low quartz (O2Si), fluorine replacing oxygen adjacent to a vacancy on the oxygen sublattice, charge 0, spin 1/2, about C1 symmetry, nucleus: O with 2 Si at 1.61 to 1.62 Å, 3.19 Å from the atom with the most spin
functional: PBEsol on HSE06 geometries
isotropic ¹⁷O hyperfine coupling a: -20.0 MHz
axial ¹⁷O hyperfine coupling b (A∥ = a + 2b): -2.08 MHz
quadrupole coupling eQVzz/h of ¹⁷O: -5.19 MHz
net spin on the atom (in its Voronoi cell): 0.034 electrons